Simulation summary

formula & symmetry & system & functional & result \\
\hline
La-Rh-Ni-Al compound LaRhNiAl2 & Cmme & iridium at the rhodium position, 1 in every 6 substituted & DFT-r2SCAN & a-axis length 6.068 Å; lattice parameter b 6.072 Å; unit-cell edge length c 9.862 Å; average distance from the dopant site to its 4 nearest neighbors 2.473 Å; relative change in mean atomic volume 0.056 % \\
C15 TaV2 & - & indium at the vanadium position, 1 in every 16 substituted & DFT-r2SCAN & a-axis length 7.154 Å; average distance from the dopant site to its 6 nearest neighbors 2.640 Å; relative change in mean atomic volume 2.186 % \\